First-principles data

L12 MnPt3, P = 1.5 GPa by SevenNet-l3i5 (machine-learned potential) -> lowest optical phonon at the zone centre (negative if imaginary) 110.3 cm⁻¹